Calculated properties

TlAl₂AsO₆ (space group P312, no. 149) was studied in PBEsol, quasi-harmonic to first order, where its orientationally averaged linear TEC α at T = 300 K (GGA-PBEsol) equals 14.0 10⁻⁶/K, its thermodynamic Gruneisen parameter γth from PBEsol at T = 300 K equals 1.22, its isochoric thermal pressure coefficient at 300 K calculated with the PBEsol functional equals 2.56 MPa/K, its PBEsol linear CTE along a at 300 K equals 6.6 10⁻⁶/K, its αb (300 K, PBEsol) equals 6.6 10⁻⁶/K and its αc (300 K, PBEsol) equals 28.9 10⁻⁶/K. Within r2SCAN+rVV10, K₂Co(CO₃)₂ (space group P1̄, no. 2) is found to have a modulus of rigidity of 19 GPa and a modulus of elasticity of 53 GPa. InAl4As5 (space group P21) was studied in HSE06, where its calculated electronic band gap equals 2.24 eV. Rb₃K₂I₅ (space group C2/m, no. 12) was studied in HSE06, where its calculated Eg^dir equals 4.95 eV. YNb₄C₅ (space group R3̄m, no. 166) was studied in r²SCAN, where its E_form equals -0.60 eV atom⁻¹. RbAcS₂ (space group P6₃mc, no. 186) was studied in HSE06, where its magnetic moment equals 0.00 Bohr magnetons per atom. NaMnO₂ (space group P2₁/c, no. 14) was studied in r2SCAN+U, where its E_form equals -2.02 eV atom⁻¹. Within r2SCAN+rVV10, MoSI (space group C2/m, no. 12) is found to have a mass density of 4.48 g/cm³, an energy relative to competing phases of 229 meV/atom and a cohesion energy of 4.02 eV atom⁻¹. Within r²SCAN, TlCaF5 (space group P4/mmm) is found to have a calculated Eg^dir of 2.46 eV. Within r²SCAN, the WMoB (111) surface (space group Cmcm, no. 63) is found to have an electron work function of 4.93 eV. Within r²SCAN, ZrSnS3 (space group Pnma) is found to have a mass density of 4.07 g/cm³ and a cohesion energy of 4.85 eV atom⁻¹. As measured, it has a density of 4.302 g/cm³ (orthorhombic, calculated from X-ray cell). KPdCrF6 (space group P-31c) was studied in r2SCAN+U, where its mass density equals 3.55 g/cm³ and its energy relative to competing phases equals 20 meV/atom. TlAlMo2O8 (space group P-3m1) was studied in r²SCAN, where its magnetic moment equals 0.00 Bohr magnetons per atom. CrReO₅ (space group P4/n, no. 85) was studied in r²SCAN, where its site magnetic moment (max.) equals 2.08 μB, its saturation magnetisation μ_0M_s equals 0.00 T, its magnitude of the spin polarization at the Fermi level equals 0.0 % and its E(lowest non-FM order) − E(FM) equals -112 meV per magnetic atom. Within r2SCAN+D4, Ir₃Se₅I (space group Cm, no. 8) is found to have a mean atomic volume of 20.6 Å³/atom. Within GGA-PBE, Na2BeGeO4 (space group I-4) is found to have a mass density of 3.43 g/cm³, an energy relative to competing phases of 13 meV/atom and a cohesion energy of 4.77 eV atom⁻¹.